crystal, system, functional, remark, "E_seg (best site, relative to the matching site in bulk Al3Sc, negative if bound) [eV]"
interstitial F at the Σ11 (113)[1-10] symmetric tilt grain boundary in L12 Al3Sc, 0.9 solute atoms per nm², PBEsol, not checked against measurements, -1.17